Calculated properties

Crystal & Symmetry & Case & Functional & Remark & Result \\
\hline
antipolar Pbca-ZrO$_{2}$ with 6.25% of the host cations replaced by barium and 3.12% of the oxygen sites left vacant to compensate & - & clamped to the polar phase's (001) plane at +2% biaxial strain, in its own lowest orientation, one quasi-random Zr30Ba2O62 cell & DFT (LDA) & not checked against measurements & energy relative to the polar Pca21 film -37.6 meV per formula unit \\
isolated bromine atom on freestanding graphene with a one-ring, six-atom nanopore whose 6 rim carbons are replaced by nitrogen & - & - & transition-state theory on rev-vdW-DF2 on r2SCAN+rVV10 geometries & not checked against measurements; rough, by a factor of ten or more; no tunnelling & log10 of the rate of crossing the barrier through the sheet in s⁻¹ (from where it lands, 25 °C) 5.6; log10 of the rate of crossing the barrier through the sheet in s⁻¹ (from where it lands, 400 °C) 9.2 \\
MgZnSe2 & P-4m2 & Ru on Mg's site, an ordered alloy, with the pure elements as reservoirs & DFT-HSE06 & a hybrid suits this metal reservoir poorly; not checked against measurements & formation energy with Fermi level in mid gap 3.76 eV; most stable charge with Fermi level in mid gap 0.00 e; formation energy with Fermi level at valence band top (charge +2) 2.16 eV; formation energy with Fermi level at valence band top (charge +1) 2.75 eV; formation energy with Fermi level at valence band top (charge 0) 3.76 eV; formation energy with Fermi level at valence band top (charge -1) 6.04 eV \\
gaseous NiOF & - & name: fluorooxonickel & G0W0@ωB97X-D3(BJ)//ωB97X-D3(BJ) & not checked against measurements & binding energy of occupied level 19 (counted from the highest, with levels of like energy grouped) 35.0 eV \\